DFT results

Al3SbTe2 (space group P3m1), (11-23) surface | r2SCAN+rVV10 | surface formation energy 0.61 J m-2
K2BaSiTe4 (space group #121), (110)-oriented surface | r2SCAN+rVV10 (remark: may be polar) | surface formation energy 0.61 J m-2
Ba4As2Te (space group #9), (10-1)-oriented surface | r2SCAN+rVV10 (remark: may be polar) | surface formation energy 0.66 J m-2
KPb12MoS14 (space group #148), (01-12)-oriented surface | r2SCAN+rVV10 | surface formation energy 0.46 J m-2
MgBeSi2N4 (space group #7), (110)-oriented surface | r2SCAN+rVV10 (remark: may be polar) | surface formation energy 2.35 J m-2
ThWCoSi2 (space group #66), (100)-oriented surface | DFT-r2SCAN | surface formation energy 1.80 J m-2
Ti6GeSi (space group #81), (120)-oriented surface | DFT-r2SCAN | surface formation energy 1.97 J m-2
EuIn16Ga18GeAs36 (space group Pm), (100) surface | r2SCAN+rVV10 | surface formation energy 0.70 J m-2
TiWFe4BeSi (space group #109), (105)-oriented surface, treated as non-magnetic | DFT-r2SCAN (remark: may be polar) | surface formation energy 3.58 J m-2
BaGeP2 (space group #122), (101)-oriented surface | r2SCAN+rVV10 | surface formation energy 0.77 J m-2
Ca3Sc4O9 (space group #146), (01-12)-oriented surface | DFT-r2SCAN | surface formation energy 1.23 J m-2
WAlGe (space group #153), (10-10)-oriented surface | DFT-r2SCAN | surface formation energy 2.03 J m-2
ZnMnTe2 (space group #160), (0001)-oriented surface | r2SCAN+rVV10 (remark: may be polar) | surface formation energy 0.70 J m-2
Ba24RhN7F24 (space group #8), (001)-oriented surface | DFT-r2SCAN | surface formation energy 0.34 J m-2
LiPaO3 (space group #141), (001)-oriented surface | r2SCAN+rVV10 | surface formation energy 0.51 J m-2
PbIn15Se8S16 (space group #6), (11-1)-oriented surface | DFT-r2SCAN (remark: perhaps lowered by a distortion) | surface formation energy 0.36 J m-2
FeSb8(BF4)7F36 (space group Pm), (120) surface | r2SCAN+rVV10 | surface formation energy 0.14 J m-2
KBiO3 (space group #227), (211)-oriented surface | DFT-r2SCAN (remark: may be polar) | surface formation energy 0.72 J m-2
Nb10ZnAl4 (space group #136), (001)-oriented surface | DFT-r2SCAN | surface formation energy 2.33 J m-2
LiSnP (space group #186), (10-13)-oriented surface | r2SCAN+rVV10 (remark: perhaps lowered by a distortion) | surface formation energy 0.57 J m-2
AgSnF5 (space group #15), (110)-oriented surface | DFT-r2SCAN | surface formation energy 0.30 J m-2
Sc2Hf3B2C4 (space group P63/mmc), (10-13) surface | DFT-r2SCAN | surface formation energy 2.72 J m-2
MgZnGe2Te5 (space group #156), (0001)-oriented surface | r2SCAN+rVV10 (remark: perhaps lowered by a distortion) | surface formation energy 0.19 J m-2
Sr4La5In5Ta2O24 (space group #2), (100)-oriented surface | DFT-r2SCAN | surface formation energy 1.20 J m-2
LiNiSn (space group #11), (001)-oriented surface, treated as non-magnetic | DFT-r2SCAN | surface formation energy 0.87 J m-2
AgCdVO4 (space group #62), (110)-oriented surface | DFT-r2SCAN | surface formation energy 0.68 J m-2
ZnFeCr4O8 (space group #216), (110)-oriented surface | DFT-r2SCAN | surface formation energy 1.62 J m-2
La2ON (space group #141), (100)-oriented surface | r2SCAN+rVV10 | surface formation energy 0.98 J m-2
Mn2WSi (space group #225), (211)-oriented surface, treated as non-magnetic | DFT-r2SCAN | surface formation energy 3.46 J m-2
Li2Hf6Os5Cu2Sb6 (space group C2), (11-1) surface | DFT-r2SCAN (remark: may be polar) | surface formation energy 1.59 J m-2
D022 TaNi3 (space group #139), (001)-oriented surface, treated as non-magnetic | DFT-r2SCAN | surface formation energy 2.79 J m-2
Y6Ni23 (space group #160), (10-14)-oriented surface | DFT-r2SCAN | surface formation energy 1.94 J m-2